First-principles data

Task: estimate the LAK on r2SCAN geometries result for an O atom (bonded to 1 In and 3 Ga; to 3 Ga without the defect; 3.47 Å from the defect) at an O vacancy (charge +2; the missing O was bonded to 1 Ga and 2 Zn; nearest metals Zn at 2.6 Å, Zn at 2.8 Å, Zn at 2.9 Å, Ga at 2.9 Å and Ga at 3.5 Å) in amorphous InGaZnO4 (remark: such values missed their lab check; a learned potential made the glass).
Answer: ¹⁷O quadrupolar coupling constant C_Q 2.11 MHz